| crystal | symmetry | method | result |
|---|---|---|---|
| monoclinic Sc₄SiTe | #15 | r2SCAN | average Bader charge of Sc 0.98 e; average Bader charge of Si -2.18 e; average Bader charge of Te -1.72 e |
| tetragonal CaAu₂ZnGa | #119 | r2SCAN | average Bader charge of Ca 1.47 e; average Bader charge of Au -1.13 e; average Bader charge of Zn 0.37 e; average Bader charge of Ga 0.42 e |
| tetragonal AgAu₁₂Zn₃ | #123 | r2SCAN | average Bader charge of Ag 0.28 e; average Bader charge of Au -0.20 e; average Bader charge of Zn 0.70 e |
| orthorhombic La₃CuSi₂ | #62 | r2SCAN | average Bader charge of La 1.27 e; average Bader charge of Cu -0.62 e; average Bader charge of Si -1.60 e |
| orthorhombic WCoRu | #46 | r2SCAN | average Bader charge of W 0.78 e; average Bader charge of Co -0.41 e; average Bader charge of Ru -0.37 e |
| rhombohedral Hf₄Co₃Ni | #166 | r2SCAN | average Bader charge of Hf 1.36 e; average Bader charge of Co -1.35 e; average Bader charge of Ni -1.39 e |
| VFe3As4 | Pm | r2SCAN | average Bader charge of V 1.12 e; average Bader charge of Fe 0.49 e; average Bader charge of As -0.65 e |
| monoclinic K₃Ce₂TiS₆ | #12 | r2SCAN+rVV10 | average Bader charge of K 0.80 e; average Bader charge of Ce 1.86 e; average Bader charge of Ti 1.75 e; average Bader charge of S -1.31 e |